DFT results

Si, Ge_Si–B_Si complex, charge state -1, C_3v symmetry by HSE06 at r2SCAN's lattice → mean distance from B to 3 Si neighbours (for the defect's B, 64-site cell, one k-point) 2.081 Å